Computed values

At the PBEsol on rescaled r2SCAN geometries level, a free-standing 1.16 nm thick (0001) film of Ti (P63/mmc) (at 300 K, for charge transport in the [11-20] direction in a slab of 5 atomic planes) (remark: not checked against measurements; functionals differ widely on its moments) shows a conductance per unit width in the ballistic limit of 14.3 G₀/nm, a ballistic conductance per unit cross-sectional area of 0.966 ×10¹⁵ S/m², a bulk-normalized ballistic conductance per area of 1.48 and a σ/σ_bulk in the constant relaxation time approximation with τ = τ_bulk of 1.33.

According to RPBE on rescaled r2SCAN geometries, a free-standing 1.22 nm thick (112) film of Pt2Si (I4/mmm) (6 atomic layers, 300 K, current along [1-10]) (remark: not checked against measurements) has a conductance per unit width in the ballistic limit of 6.40 G₀/nm, a ballistic conductance per unit cross-sectional area of 0.401 ×10¹⁵ S/m², a bulk-normalized ballistic conductance per area of 0.753 and a σ/σ_bulk in the constant relaxation time approximation with τ = τ_bulk of 0.474.